* InCp + CH3CH2OH → In(CH3CH2O) + CpH (gas phase): transition-state theory with Eckart tunneling on CCSD(T)//ωB97X-D3(BJ) (remark: the same calculation in ωB97M-V missed its lab check on rates; its basis overbinds saddles with such heavy atoms, so the barrier is probably too low) log10 of the high-pressure-limit rate constant (cm³ molecule⁻¹ s⁻¹) at 100 °C -23.2, log10 of the high-pressure-limit rate constant (cm³ molecule⁻¹ s⁻¹) at 200 °C -21.2, log10 of the high-pressure-limit rate constant (cm³ molecule⁻¹ s⁻¹) at 300 °C -20.0, log10 of the high-pressure-limit rate constant (cm³ molecule⁻¹ s⁻¹) at 400 °C -19.1
* gas-phase protolysis Ni(Me-amd)2 + HCOOH → Ni(Me-amd)(HCOO) + HMe-amd, HMe-amd: N,N'-dimethylacetamidine, Me-amd: N,N'-dimethylacetamidinate: transition-state theory with Eckart tunneling on ωB97M-V//ωB97X-D3(BJ) (remark: this method missed its lab check on rates; spin-contaminated; overstated, as the saddle lies below the reactants) log10 of the high-pressure-limit rate constant (cm³ molecule⁻¹ s⁻¹) at 100 °C -10.1, log10 of the high-pressure-limit rate constant (cm³ molecule⁻¹ s⁻¹) at 200 °C -11.0, log10 of the high-pressure-limit rate constant (cm³ molecule⁻¹ s⁻¹) at 300 °C -11.6, log10 of the high-pressure-limit rate constant (cm³ molecule⁻¹ s⁻¹) at 400 °C -12.0
* gas-phase ligand-exchange reaction Mo(N(CH3)2)4 + Si2H6 → MoH(N(CH3)2)3 + CH3N(CH3)SiH2SiH3: transition-state theory with Eckart tunneling on ωB97M-V//ωB97X-D3(BJ) (remark: not checked against measurements; needs a change of spin, so may be far slower) log10 of the HPL rate coefficient (cm³ molecule⁻¹ s⁻¹) on the singlet PES at 100 °C -18.7, log10 of the HPL rate coefficient (cm³ molecule⁻¹ s⁻¹) on the singlet PES at 200 °C -18.0, log10 of the HPL rate coefficient (cm³ molecule⁻¹ s⁻¹) on the singlet PES at 300 °C -17.5, log10 of the HPL rate coefficient (cm³ molecule⁻¹ s⁻¹) on the singlet PES at 400 °C -17.1
* the gas-phase protolysis MoO2F2 + (CH3)2NNH2 → MoO2(CH3N(CH3)NH)F + HF: transition-state theory with Eckart tunneling on r2SCAN-D4//ωB97X-D3(BJ) (remark: the same calculation in ωB97M-V missed its lab check on rates) log10 of the high-pressure-limit rate constant (cm³ molecule⁻¹ s⁻¹) at 100 °C -14.8, log10 of the high-pressure-limit rate constant (cm³ molecule⁻¹ s⁻¹) at 200 °C -14.9, log10 of the high-pressure-limit rate constant (cm³ molecule⁻¹ s⁻¹) at 300 °C -15.0, log10 of the high-pressure-limit rate constant (cm³ molecule⁻¹ s⁻¹) at 400 °C -15.0
* gas-phase protolysis MoO2(acac)2 + N2H4 → MoO2(NH2NH)(acac) + Hacac, Hacac: acetylacetone (enol), acac: acetylacetonate: transition-state theory with Eckart tunneling on PW6B95-D3(BJ)//ωB97X-D3(BJ) (remark: the same calculation in ωB97M-V missed its lab check on rates) log10 of the high-pressure-limit rate constant (cm³ molecule⁻¹ s⁻¹) at 100 °C -17.2, log10 of the high-pressure-limit rate constant (cm³ molecule⁻¹ s⁻¹) at 200 °C -16.7, log10 of the high-pressure-limit rate constant (cm³ molecule⁻¹ s⁻¹) at 300 °C -16.3, log10 of the high-pressure-limit rate constant (cm³ molecule⁻¹ s⁻¹) at 400 °C -16.0
* the gas-phase abstraction MoHCp(CO)3 + Cl → MoCp(CO)3 + HCl: transition-state theory with Eckart tunneling on PBE0-D3(BJ)//ωB97X-D3(BJ) (remark: not checked against measurements; in ωB97M-V at 300 °C it's limited by collisions, so only an upper bound; overstated, as the saddle lies below the reactants) log10 of the high-pressure-limit rate constant (cm³ molecule⁻¹ s⁻¹) at 100 °C -9.4, log10 of the high-pressure-limit rate constant (cm³ molecule⁻¹ s⁻¹) at 200 °C -9.4, log10 of the high-pressure-limit rate constant (cm³ molecule⁻¹ s⁻¹) at 300 °C -9.3, log10 of the high-pressure-limit rate constant (cm³ molecule⁻¹ s⁻¹) at 400 °C -9.3
* gas-phase oxidative addition of HBr to W(CO)5 to form WHBr(CO)5: transition-state theory with Eckart tunneling on PBE0-D3(BJ)//ωB97X-D3(BJ) (remark: the same calculation in ωB97M-V missed its lab check on rates; in ωB97M-V at 300 °C it's limited by collisions, so only an upper bound; part of the path wasn't followed, so the barrier may be higher; overstated, as the saddle lies below the reactants; may be far slower at low pressure) log10 of the high-pressure-limit rate constant (cm³ molecule⁻¹ s⁻¹) at 100 °C -9.6, log10 of the high-pressure-limit rate constant (cm³ molecule⁻¹ s⁻¹) at 200 °C -9.5, log10 of the high-pressure-limit rate constant (cm³ molecule⁻¹ s⁻¹) at 300 °C -9.5, log10 of the high-pressure-limit rate constant (cm³ molecule⁻¹ s⁻¹) at 400 °C -9.6
* the gas-phase protolysis SiCl3I + HI → SiCl2I2 + HCl: transition-state theory with Eckart tunneling on CCSD(T)//ωB97X-D3(BJ) (remark: the same calculation in ωB97M-V missed its lab check on rates; its basis overbinds saddles with such heavy atoms, so the barrier is probably too low) log10 of the high-pressure-limit rate constant (cm³ molecule⁻¹ s⁻¹) at 100 °C -38.9, log10 of the high-pressure-limit rate constant (cm³ molecule⁻¹ s⁻¹) at 200 °C -33.4, log10 of the high-pressure-limit rate constant (cm³ molecule⁻¹ s⁻¹) at 300 °C -29.9, log10 of the high-pressure-limit rate constant (cm³ molecule⁻¹ s⁻¹) at 400 °C -27.3
* protolysis WO2Cl2 + HN(CH3)2 → WO2(N(CH3)2)Cl + HCl (gas phase): transition-state theory with Eckart tunneling on ωB97M-V//ωB97X-D3(BJ) (remark: this method missed its lab check on rates) log10 of the high-pressure-limit rate constant (cm³ molecule⁻¹ s⁻¹) at 100 °C -20.2, log10 of the high-pressure-limit rate constant (cm³ molecule⁻¹ s⁻¹) at 200 °C -19.1, log10 of the high-pressure-limit rate constant (cm³ molecule⁻¹ s⁻¹) at 300 °C -18.3, log10 of the high-pressure-limit rate constant (cm³ molecule⁻¹ s⁻¹) at 400 °C -17.7
* the gas-phase ligand exchange Ti(CH3)Cl3 + SiCl4 → TiCl4 + SiCl3CH3: transition-state theory with Eckart tunneling on PW6B95-D3(BJ)//ωB97X-D3(BJ) (remark: not checked against measurements) log10 of the high-pressure-limit rate constant (cm³ molecule⁻¹ s⁻¹) at 100 °C -34.1, log10 of the high-pressure-limit rate constant (cm³ molecule⁻¹ s⁻¹) at 200 °C -30.3, log10 of the high-pressure-limit rate constant (cm³ molecule⁻¹ s⁻¹) at 300 °C -27.8, log10 of the high-pressure-limit rate constant (cm³ molecule⁻¹ s⁻¹) at 400 °C -26.0
* InH2F + H2 → InH3 + HF (gas-phase protonolysis): transition-state theory with Eckart tunneling on CCSD(T)//ωB97X-D3(BJ) (remark: the same calculation in ωB97M-V missed its lab check on rates; its basis overbinds saddles with such heavy atoms, so the barrier is probably too low) log10 of the high-pressure-limit rate constant (cm³ molecule⁻¹ s⁻¹) at 100 °C -23.5, log10 of the high-pressure-limit rate constant (cm³ molecule⁻¹ s⁻¹) at 200 °C -21.0, log10 of the high-pressure-limit rate constant (cm³ molecule⁻¹ s⁻¹) at 300 °C -19.4, log10 of the high-pressure-limit rate constant (cm³ molecule⁻¹ s⁻¹) at 400 °C -18.3
* the gas-phase oxygen transfer Ru(CO)3 + N2O → RuO(CO)3 + N2: transition-state theory with Eckart tunneling on PW6B95-D3(BJ)//ωB97X-D3(BJ) (remark: the same calculation in ωB97M-V missed its lab check on rates; spin-contaminated; overstated, as the saddle lies below the reactants; a far lower saddle may exist) log10 of the high-pressure-limit rate constant (cm³ molecule⁻¹ s⁻¹) at 100 °C -15.6, log10 of the high-pressure-limit rate constant (cm³ molecule⁻¹ s⁻¹) at 200 °C -15.2, log10 of the high-pressure-limit rate constant (cm³ molecule⁻¹ s⁻¹) at 300 °C -14.9, log10 of the high-pressure-limit rate constant (cm³ molecule⁻¹ s⁻¹) at 400 °C -14.7
* gas-phase reaction of NiCl2 with CH3C(O)OH giving Ni(CH3C(O)O)Cl and HCl: transition-state theory with Eckart tunneling on PW6B95-D3(BJ)//ωB97X-D3(BJ) (remark: the same calculation in ωB97M-V missed its lab check on rates; overstated, as the saddle lies below the reactants) log10 of the high-pressure-limit rate constant (cm³ molecule⁻¹ s⁻¹) at 100 °C -9.9, log10 of the high-pressure-limit rate constant (cm³ molecule⁻¹ s⁻¹) at 200 °C -10.5, log10 of the high-pressure-limit rate constant (cm³ molecule⁻¹ s⁻¹) at 300 °C -10.9, log10 of the high-pressure-limit rate constant (cm³ molecule⁻¹ s⁻¹) at 400 °C -11.2
* SiBr4 + HN(CH3)2 → SiBr3N(CH3)2 + HBr (gas-phase protonolysis): transition-state theory with Eckart tunneling on r2SCAN-D4//ωB97X-D3(BJ) (remark: the same calculation in ωB97M-V missed its lab check on rates) log10 of the high-pressure-limit rate constant (cm³ molecule⁻¹ s⁻¹) at 100 °C -17.2, log10 of the high-pressure-limit rate constant (cm³ molecule⁻¹ s⁻¹) at 200 °C -16.7, log10 of the high-pressure-limit rate constant (cm³ molecule⁻¹ s⁻¹) at 300 °C -16.4, log10 of the high-pressure-limit rate constant (cm³ molecule⁻¹ s⁻¹) at 400 °C -16.1
* the gas-phase ligand exchange Ta(CH3O)5 + AlCl3 → Ta(CH3O)4Cl + Al(CH3O)Cl2: transition-state theory with Eckart tunneling on PW6B95-D3(BJ)//ωB97X-D3(BJ) (remark: not checked against measurements; in ωB97M-V at 300 °C it's limited by collisions, so only an upper bound; overstated, as the saddle lies below the reactants; the pair may be trapped as a complex) log10 of the high-pressure-limit rate constant (cm³ molecule⁻¹ s⁻¹) at 100 °C -9.6, log10 of the high-pressure-limit rate constant (cm³ molecule⁻¹ s⁻¹) at 200 °C -9.6, log10 of the high-pressure-limit rate constant (cm³ molecule⁻¹ s⁻¹) at 300 °C -9.6, log10 of the high-pressure-limit rate constant (cm³ molecule⁻¹ s⁻¹) at 400 °C -9.5
* the gas-phase oxidative addition Rh(Me-amd)(CO)2 + PH3 → RhH(Me-amd)(PH2)(CO)2, Me-amd: N,N'-dimethylacetamidinate: transition-state theory with Eckart tunneling on ωB97M-V//ωB97X-D3(BJ) (remark: this method missed its lab check on rates; may be far slower at low pressure) log10 of the high-pressure-limit rate constant (cm³ molecule⁻¹ s⁻¹) at 100 °C -23.1, log10 of the high-pressure-limit rate constant (cm³ molecule⁻¹ s⁻¹) at 200 °C -21.1, log10 of the high-pressure-limit rate constant (cm³ molecule⁻¹ s⁻¹) at 300 °C -19.7, log10 of the high-pressure-limit rate constant (cm³ molecule⁻¹ s⁻¹) at 400 °C -18.8
* gas-phase oxidative addition MoHCp(CO)2 + SiH2Cl2 → MoH(SiH2Cl)CpCl(CO)2: transition-state theory with Eckart tunneling on PBE0-D3(BJ)//ωB97X-D3(BJ) (remark: the same calculation in ωB97M-V missed its lab check on rates; overstated, as the saddle lies below the reactants; may be far slower at low pressure) log10 of the high-pressure-limit rate constant (cm³ molecule⁻¹ s⁻¹) at 100 °C -9.6, log10 of the high-pressure-limit rate constant (cm³ molecule⁻¹ s⁻¹) at 200 °C -10.0, log10 of the high-pressure-limit rate constant (cm³ molecule⁻¹ s⁻¹) at 300 °C -10.8, log10 of the high-pressure-limit rate constant (cm³ molecule⁻¹ s⁻¹) at 400 °C -11.5
* insertion reaction SiH2I2 + SiF2 → SiH2ISiF2I in the gas phase: transition-state theory with Eckart tunneling on PW6B95-D3(BJ)//ωB97X-D3(BJ) (remark: the same calculation in ωB97M-V missed its lab check on rates; may be far slower at low pressure) log10 of the high-pressure-limit rate constant (cm³ molecule⁻¹ s⁻¹) at 100 °C -20.6, log10 of the high-pressure-limit rate constant (cm³ molecule⁻¹ s⁻¹) at 200 °C -19.3, log10 of the high-pressure-limit rate constant (cm³ molecule⁻¹ s⁻¹) at 300 °C -18.4, log10 of the high-pressure-limit rate constant (cm³ molecule⁻¹ s⁻¹) at 400 °C -17.8
* gas-phase ligand exchange Co(tmeda)Cl2 + SiH2I2 → Co(tmeda)ClI + SiH2ClI, tmeda: tetramethylethylenediamine: transition-state theory with Eckart tunneling on ωB97M-V//ωB97X-D3(BJ) (remark: not checked against measurements) log10 of the high-pressure-limit rate constant (cm³ molecule⁻¹ s⁻¹) at 100 °C -22.9, log10 of the high-pressure-limit rate constant (cm³ molecule⁻¹ s⁻¹) at 200 °C -21.5, log10 of the high-pressure-limit rate constant (cm³ molecule⁻¹ s⁻¹) at 300 °C -20.6, log10 of the high-pressure-limit rate constant (cm³ molecule⁻¹ s⁻¹) at 400 °C -20.0
* the gas-phase protolysis MoI4 + (CH3)3CNH2 → Mo((CH3)3CNH)I3 + HI: transition-state theory with Eckart tunneling on PW6B95-D3(BJ)//ωB97X-D3(BJ) (remark: the same calculation in ωB97M-V missed its lab check on rates) log10 of the high-pressure-limit rate constant (cm³ molecule⁻¹ s⁻¹) at 100 °C -21.4, log10 of the high-pressure-limit rate constant (cm³ molecule⁻¹ s⁻¹) at 200 °C -20.1, log10 of the high-pressure-limit rate constant (cm³ molecule⁻¹ s⁻¹) at 300 °C -19.2, log10 of the high-pressure-limit rate constant (cm³ molecule⁻¹ s⁻¹) at 400 °C -18.6
* exchange reaction WHCl4(g) + SiH4(g) → WH2Cl3(g) + SiH3Cl(g): transition-state theory with Eckart tunneling on PW6B95-D3(BJ)//ωB97X-D3(BJ) (ωB97X-V for some structures) (remark: not checked against measurements; strong spin-orbit coupling is left out) log10 of the high-pressure-limit rate constant (cm³ molecule⁻¹ s⁻¹) at 100 °C -19.4, log10 of the high-pressure-limit rate constant (cm³ molecule⁻¹ s⁻¹) at 200 °C -18.2, log10 of the high-pressure-limit rate constant (cm³ molecule⁻¹ s⁻¹) at 300 °C -17.4, log10 of the high-pressure-limit rate constant (cm³ molecule⁻¹ s⁻¹) at 400 °C -16.8
* the gas-phase abstraction SiH(CH3)3 + Cl → Si(CH3)3 + HCl: transition-state theory with Eckart tunneling on PBE0-D3(BJ)//ωB97X-D3(BJ) (remark: in ωB97M-V at 300 °C it's limited by collisions, so only an upper bound; overstated, as the saddle lies below the reactants) log10 of the high-pressure-limit rate constant (cm³ molecule⁻¹ s⁻¹) at 100 °C -9.3, log10 of the high-pressure-limit rate constant (cm³ molecule⁻¹ s⁻¹) at 200 °C -9.3, log10 of the high-pressure-limit rate constant (cm³ molecule⁻¹ s⁻¹) at 300 °C -9.3, log10 of the high-pressure-limit rate constant (cm³ molecule⁻¹ s⁻¹) at 400 °C -9.2
* gas-phase reaction Mo((CH3)3CN)2(N(CH3)2)2 + SiH3OH → Mo((CH3)3CNH)((CH3)3CN)(N(CH3)2)2(OSiH3), second reactant: a molecular model of a lone silanol, in its smallest model; surface modeled: silica: transition-state theory with Eckart tunneling on ωB97M-V//ωB97X-D3(BJ) (remark: not checked against measurements) log10 of the high-pressure-limit rate constant (cm³ molecule⁻¹ s⁻¹) at 100 °C -18.5, log10 of the high-pressure-limit rate constant (cm³ molecule⁻¹ s⁻¹) at 200 °C -18.0, log10 of the high-pressure-limit rate constant (cm³ molecule⁻¹ s⁻¹) at 300 °C -17.6, log10 of the high-pressure-limit rate constant (cm³ molecule⁻¹ s⁻¹) at 400 °C -17.3
* the gas-phase ligand exchange Mo(CH2CHCH2)4 + Al(CH3)3 → Mo(CH2CHCH2)3(CH3) + Al(CH2CHCH2)(CH3)2: transition-state theory with Eckart tunneling on ωB97M-V//ωB97X-D3(BJ) (remark: not checked against measurements; part of the path wasn't followed, so the barrier may be higher) log10 of the high-pressure-limit rate constant (cm³ molecule⁻¹ s⁻¹) at 100 °C -27.3, log10 of the high-pressure-limit rate constant (cm³ molecule⁻¹ s⁻¹) at 200 °C -24.6, log10 of the high-pressure-limit rate constant (cm³ molecule⁻¹ s⁻¹) at 300 °C -22.7, log10 of the high-pressure-limit rate constant (cm³ molecule⁻¹ s⁻¹) at 400 °C -21.4
* formation of IrH(Me-amd)(SiHCl2)(CO)2 from Ir(Me-amd)(CO)2 and SiH2Cl2 by gas-phase oxidative addition, Me-amd: N,N'-dimethylacetamidinate: transition-state theory with Eckart tunneling on PW6B95-D3(BJ)//ωB97X-D3(BJ) (remark: the same calculation in ωB97M-V missed its lab check on rates; may be far slower at low pressure) log10 of the high-pressure-limit rate constant (cm³ molecule⁻¹ s⁻¹) at 100 °C -19.7, log10 of the high-pressure-limit rate constant (cm³ molecule⁻¹ s⁻¹) at 200 °C -18.8, log10 of the high-pressure-limit rate constant (cm³ molecule⁻¹ s⁻¹) at 300 °C -18.2, log10 of the high-pressure-limit rate constant (cm³ molecule⁻¹ s⁻¹) at 400 °C -17.8
* gas-phase silylation Ni(dmap)2 + Si2H6 → Ni(SiH3)(dmap) + SiH3OCH(CH2N(CH3)2)(CH3), dmap: 1-dimethylamino-2-propoxide: transition-state theory with Eckart tunneling on PBE0-D3(BJ)//ωB97X-D3(BJ) (remark: not checked against measurements; part of the path wasn't followed, so the barrier may be higher; needs a change of spin, so may be far slower; another path, which needs no crossing of spins, may set the rate) triplet-channel log₁₀[k_∞(100 °C)/(cm³ molecule⁻¹ s⁻¹)] -17.4, triplet-channel log₁₀[k_∞(200 °C)/(cm³ molecule⁻¹ s⁻¹)] -16.9, triplet-channel log₁₀[k_∞(300 °C)/(cm³ molecule⁻¹ s⁻¹)] -16.5, triplet-channel log₁₀[k_∞(400 °C)/(cm³ molecule⁻¹ s⁻¹)] -16.2
* Ta(NH2)3I2 + NH3 → Ta(NH2)4I + HI (gas-phase protonolysis): transition-state theory with Eckart tunneling on ωB97M-V//ωB97X-D3(BJ) (remark: this method missed its lab check on rates) log10 of the high-pressure-limit rate constant (cm³ molecule⁻¹ s⁻¹) at 100 °C -18.2, log10 of the high-pressure-limit rate constant (cm³ molecule⁻¹ s⁻¹) at 200 °C -17.2, log10 of the high-pressure-limit rate constant (cm³ molecule⁻¹ s⁻¹) at 300 °C -16.5, log10 of the high-pressure-limit rate constant (cm³ molecule⁻¹ s⁻¹) at 400 °C -16.0
* gas-phase abstraction reaction of B(CH3)3 with OH to give B(CH2)(CH3)2 and H2O: transition-state theory with Eckart tunneling on r2SCAN-D4//ωB97X-D3(BJ) log10 of the high-pressure-limit rate constant (cm³ molecule⁻¹ s⁻¹) at 100 °C -9.5, log10 of the high-pressure-limit rate constant (cm³ molecule⁻¹ s⁻¹) at 200 °C -9.9, log10 of the high-pressure-limit rate constant (cm³ molecule⁻¹ s⁻¹) at 300 °C -10.2, log10 of the high-pressure-limit rate constant (cm³ molecule⁻¹ s⁻¹) at 400 °C -10.4
* TaF3I2 + HI → TaF2I3 + HF (gas-phase protonolysis): transition-state theory with Eckart tunneling on PW6B95-D3(BJ)//ωB97X-D3(BJ) (remark: the same calculation in ωB97M-V missed its lab check on rates) log10 of the high-pressure-limit rate constant (cm³ molecule⁻¹ s⁻¹) at 100 °C -19.3, log10 of the high-pressure-limit rate constant (cm³ molecule⁻¹ s⁻¹) at 200 °C -18.2, log10 of the high-pressure-limit rate constant (cm³ molecule⁻¹ s⁻¹) at 300 °C -17.4, log10 of the high-pressure-limit rate constant (cm³ molecule⁻¹ s⁻¹) at 400 °C -16.9
* the gas-phase silylation SiH2I2 + SiH2Cl2 → SiH2ISiHCl2 + HI: transition-state theory with Eckart tunneling on PBE0-D3(BJ)//ωB97X-D3(BJ) (remark: not checked against measurements) log10 of the high-pressure-limit rate constant (cm³ molecule⁻¹ s⁻¹) at 100 °C -40.4, log10 of the high-pressure-limit rate constant (cm³ molecule⁻¹ s⁻¹) at 200 °C -34.9, log10 of the high-pressure-limit rate constant (cm³ molecule⁻¹ s⁻¹) at 300 °C -31.3, log10 of the high-pressure-limit rate constant (cm³ molecule⁻¹ s⁻¹) at 400 °C -28.8
* gas-phase ligand exchange Ta((CH3)3CN)(N(CH3)2)3 + SiH2Cl2 → TaH((CH3)3CN)(N(CH3)2)2 + SiHCl2N(CH3)2: transition-state theory with Eckart tunneling on PBE0-D3(BJ)//ωB97X-D3(BJ) (remark: not checked against measurements) log10 of the high-pressure-limit rate constant (cm³ molecule⁻¹ s⁻¹) at 100 °C -19.5, log10 of the high-pressure-limit rate constant (cm³ molecule⁻¹ s⁻¹) at 200 °C -18.7, log10 of the high-pressure-limit rate constant (cm³ molecule⁻¹ s⁻¹) at 300 °C -18.2, log10 of the high-pressure-limit rate constant (cm³ molecule⁻¹ s⁻¹) at 400 °C -17.8
* exchange reaction SiBr4(g) + SiCl4(g) → SiBr3Cl(g) + SiBrCl3(g): transition-state theory with Eckart tunneling on ωB97M-V//ωB97X-D3(BJ) (remark: not checked against measurements) log10 of the high-pressure-limit rate constant (cm³ molecule⁻¹ s⁻¹) at 100 °C -44.9, log10 of the high-pressure-limit rate constant (cm³ molecule⁻¹ s⁻¹) at 200 °C -38.5, log10 of the high-pressure-limit rate constant (cm³ molecule⁻¹ s⁻¹) at 300 °C -34.3, log10 of the high-pressure-limit rate constant (cm³ molecule⁻¹ s⁻¹) at 400 °C -31.3